First-principles data

TiMnBe4(311) surface (F-43m) | DFT-r2SCAN | surface energy σ 2.69 J m-2
Li2CdSiS4(010) surface (Pmn2_1) | DFT-r2SCAN | surface energy σ 0.27 J m-2